DFT results

Co2Pt3NiCuAu (P-1) by EAM (force field) -> compression modulus 205 GPa
Sc-Cu-In compound Sc2Cu2In (P4/mbm, no. 127), (100) facet, 10.7 Å film by SCAN+rVV10 -> calculated E_gap 0.00 eV
MgCdHgS3, (010) film, about 8 Å thick ({100} on the underlying tetragonal axes), with Se for the outermost S by DFT-HSE06 -> E_vac − E_VBM 6.08 eV
Nb-V-W compound Nb2VW (P4/mmm, no. 123), Zr replacing vanadium, 1 in 8 by DFT-r2SCAN (remark: not the ground state; doubtful) -> substitution energy 0.51 eV
AlSiTe (R-3m), sheet, 2 layers by r2SCAN+rVV10 -> E_vac − E_VBM 4.87 eV
lanthanum yttrium aluminum oxide La2YAlO6 (P2_1/c, no. 14) by DFT-r2SCAN -> mean nearest-neighbour (NN) distance of yttrium for a coordination number of 6 2.227 Å, mean nearest-neighbour (NN) distance of aluminum for a coordination number of 6 1.940 Å
CsPH (P1, no. 1), Ba replacing Cs (10-fold site), 1 in 12 by DFT-r2SCAN -> substitution energy 0.13 eV
cobalt(II) selenide (R3m, no. 160) by SOGGA -> density of states within about 0.4 eV of the Fermi energy 0.894 states/eV per atom